formula, symmetry, functional, lowest zone-centre optical mode frequency [cm⁻¹], frequency of the highest optical mode at the Γ point (LO–TO splitting included) [cm⁻¹], "minimum principal static dielectric constant ε_s,min"
Cd₃I₄Cl₂, "Pmmn, #59", r2SCAN+rVV10, 21, 221, 6.17